DFT results

With HSE06, we obtain for the (101) surface of Fe4Pt5Ni (P4/mmm) (10.6 Å film) a work function of 4.52 eV. With PBEsol, we obtain for the (100) surface of IrO2 (P42/mnm) (6.7 Å film) (remark: doubtful: the cells may differ in a second way, such as a distortion that only some of them made, so their differences needn't come from the stated change) a density of electronic states g(E) within roughly 0.2 eV on either side of the Fermi level of 0.779 states/eV per atom. With r2SCAN, we obtain for tetragonal WIr2Ga (P4/mmm) an atomic volume of 14.4 Å³ per atom. Calculations on a (11-20)-oriented rhombohedral Ni3AgAl4 surface (R3m) (5.4 Å thin film) with PBEsol yield a density of electronic states g(E) within roughly 0.2 eV on either side of the Fermi level of 1.040 states/eV per atom, a DOS spin polarization near EF of -50.89 % and a largest single-site spin moment (m_max) of 0.740 Bohr magnetons. Calculations on a neutral vacant Al site (site 2 of 2) in rhombohedral InAl2N3 (R3) (pure-element reservoirs, 24-atom supercell) with r2SCAN yield a ΔEf of 9.54 eV. Calculations on Heusler TmPd2In with WC yield a density of electronic states g(E) within roughly 0.4 eV on either side of the Fermi level of 1.487 states/eV per atom, a DOS spin polarization near EF of -66.77 % and a largest single-site spin moment (m_max) of 1.713 Bohr magnetons. With HSE06, we obtain for the (11-20) surface of MgLaPd4In2 (R-3m) (4.5 Å film) (remark: doubtful: it includes the strain energy of another functional's geometry) a surface energy of 0.98 J/m². With HSEsol, we obtain for a thin film exposing the (010) face of Cr2B (dichromium boride) (with a thickness of about 7 Å) a density of electronic states g(E) within roughly 0.2 eV on either side of the Fermi level of 0.615 states/eV per atom. Calculations on HfZrGe2As2 (P4mm) with r2SCAN+rVV10 yield a density of electronic states g(E) within roughly 0.4 eV on either side of the Fermi level of 0.304 states/eV per atom. With r2SCAN+D4, we obtain for rhombohedral Ag2Al3 (R-3m) a theoretical band-gap energy of 0.00 eV. Calculations on monoclinic TiHf5C5N (P2/m) with r2SCAN+SOC yield a density of electronic states g(E) within roughly 0.4 eV on either side of the Fermi level of 0.154 states/eV per atom. Calculations on La3PAs2 (Immm) with LDA yield a density of electronic states g(E) within roughly 0.2 eV on either side of the Fermi level of 0.105 states/eV per atom.